Tl2ReCl2Br4 (110) surface (C2/m), 5.7 Å film
functional: HISS
remark: not the ground state
E_vac − E_CBM: 4.03 eV

ZrSnS3Se (Pmn21), sheet, 1 layer
functional: rVV10
remark: doubtful
E_vac − E_CBM: 6.32 eV

LaBrI2 (110) surface (P21/m), 11.6 Å film
functional: r2SCAN+D4
E_vac − E_CBM: 4.06 eV

MgCuAs, slab cut parallel to the (11-20) plane, about 8 Å thick (on the ordered crystal's own axes), with Cd for the outermost Mg
functional: HSEsol+SOC
E_vac − E_CBM: 4.27 eV

Y2CN2O2 (11-20) surface (P-3m1), 3.7 Å film
functional: GGA-PBEsol
E_vac − E_CBM: 1.72 eV

SrPtH4 (Immm), (001) surface, 3.5 Å film
functional: HSEsol
E_vac − E_CBM: 3.93 eV

HgGa4Sb4Te (11-20) surface (R3m), 6.5 Å film
functional: r2SCAN meta-GGA
E_vac − E_CBM: 4.51 eV

Ba4AsBr5 (100) surface (Immm), 9.7 Å film
functional: HSE06 hybrid DFT
E_vac − E_CBM: 1.82 eV